According to vdW-DF3-opt1, SrTeSO₆ (R3) has a conduction-band effective mass of 1.08 m_0.

According to SOGGA, PbTa₂O₆ (P4/mmm) (remark: doubtful) has a conduction-band effective mass of 0.43 m_0.

At the mTASK level, BaCdOS (P6₃mc) shows a conduction-band effective mass of 0.34 m_0.

At the DFT (r2SCAN) level, SrSc₂HfO₆ (P3̄m1) shows a conduction-band effective mass of 1.07 m_0.